Calculated properties

PBEsol + Kubo-Greenwood run on ruthenium (P6₃/mmc), randomly placed Ar atoms on Ru sites, 6.2 defects per 100 lattice sites, static lattice, directionally averaged finished: residual resistivity = 55.4 μΩ cm, residual resistivity per defect concentration = 8.9 μΩ cm per % of sites
LDA + Kubo-Greenwood on PBEsol geometries run on copper (Fm3̄m), randomly placed Br atoms on Cu sites, 5.8 defects per 100 lattice sites, static lattice, directionally averaged finished: residual resistivity = 50.3 μΩ cm, residual resistivity per defect concentration = 8.7 μΩ cm per % of sites
PBEsol + Kubo-Greenwood run on TiSi2 (Fddd), randomly placed Al atoms on Si sites, 2.9 per 100 lattice sites, or 4% of the Si sites, atoms at rest, averaged over directions (remark: the extrapolation to zero broadening is over 20% unsure; may be somewhat high, as the method gives the perfect crystal a resistivity too) finished: residual resistivity = 8.9 μΩ cm, residual resistivity per defect concentration = 3.1 μΩ cm per % of sites
LDA + Kubo-Greenwood on PBEsol geometries run on copper dialuminide (I4/mcm), randomly placed W atoms on Al sites, Al-site fraction 18%, overall site fraction 11.9/100, no phonons, direction-averaged (remark: a cell changed shape, which a film might not allow) finished: residual resistivity = 119 μΩ cm, residual resistivity per defect concentration = 10 μΩ cm per % of sites
LDA + Kubo-Greenwood on PBEsol geometries run on Ta (Im-3m), randomly placed In atoms on Ta sites, 12.0 per 100 lattice sites, atoms at rest, averaged over directions finished: residual resistivity = 73.7 μΩ cm, residual resistivity per defect concentration = 6.1 μΩ cm per % of sites